Simulation summary

## CaTcF6 (calcium technetium fluoride) (No. 225), (110) slab, film thickness 8.8 Å
r²SCAN results
work function: 5.03 eV

## Rb2TcCl2I4 (C2/m), (110) surface, 18.3 Å film
HSE results
remark: doubtful: the run may have ended in a false, metastable or unconverged electronic or spin state
work function: 5.71 eV

## Ca5ZnIn4 intermetallic, slab model of the (110) surface, thickness: approx. 8 Å
GGA-PBEsol results
work function: 3.45 eV

## TaNi5 (C2/m), (100) surface, 11.4 Å film
GGA-PBEsol results
work function: 4.79 eV

## CaPt2Ga2 intermetallic (No. 139), (100) slab, film thickness 8.2 Å
r²SCAN results
work function: 3.87 eV

## LaPdAuSn2 (P4/nmm), (100) surface, 9.2 Å film
r²SCAN results
work function: 4.13 eV

## Y2AgSe (yttrium silver selenide) (No. 63), (110) slab, film thickness 7.8 Å
HSE results
work function: 2.90 eV

## CaMn4Ge6 (calcium manganese germanide) (No. 121), (001) slab, film thickness 13.1 Å
HSE results
remark: doubtful
work function: 5.05 eV

## HfInSe2 (hafnium indium selenide) (No. 160), (11-20) slab, film thickness 3.6 Å
LDA results
remark: doubtful
work function: 4.25 eV

## MgSc2N (magnesium scandium nitride) (No. 194), (11-20) slab, film thickness 4.8 Å
HSE results
work function: 3.27 eV

## Sc2CuS (Cmcm), (110) surface, 10.5 Å film
optB88-vdW results
work function: 2.73 eV

## Pd7CuAs2 (palladium copper arsenide) (No. 139), (100) slab, film thickness 5.9 Å
optB88-vdW results
work function: 4.74 eV

## CoNi2Cu intermetallic (No. 166), (11-20) slab, film thickness 6.2 Å
BEEF-vdW results
work function: 4.66 eV

## MgY2Au intermetallic, slab model of the (110) surface, t ≈ 8 Å, outermost Au atoms replaced with Pd
vdW-DF-cx results
work function: 3.48 eV

## Y4PdCu2Zn (R-3m), (11-20) surface, 12.2 Å film
SOGGA results
work function: 3.28 eV

## Ta5Mo4Co intermetallic, slab model of the (110) surface, t ≈ 9 Å, outermost Co atoms replaced with Ni
GGA-PBEsol results
work function: 4.72 eV

## MgAu2Bi intermetallic (No. 123), (110) slab, film thickness 12.1 Å
HSE12s results
work function: 4.20 eV

## WSnS4 (tungsten tin sulfide) (No. 59), 2D sheet, 4 monolayers
r2SCAN+rVV10+SOC results
work function: 6.07 eV

## La2PdAl6 intermetallic (No. 164), (10-10) slab, film thickness 21.0 Å
HSE results
work function: 3.04 eV

## La2ZnSi (lanthanum zinc silicide) (No. 11), (010) slab, film thickness 6.2 Å
vdW-DF3-opt1 results
work function: 3.09 eV

## HfTiV2Se8 (C2/m), sheet, 2 layers
rVV10 results
work function: 5.54 eV

## CaCuIn intermetallic (No. 189), (10-10) slab, film thickness 12.7 Å
r2SCAN+SOC results
work function: 2.83 eV

## Zr5Ga3 intermetallic (No. 140), (101) slab, film thickness 7.2 Å
GGA-PBEsol results
work function: 3.76 eV

## Ti2CoGa3 (P63/mmc), (10-10) surface, 13.0 Å film
LDA results
remark: doubtful
work function: 3.96 eV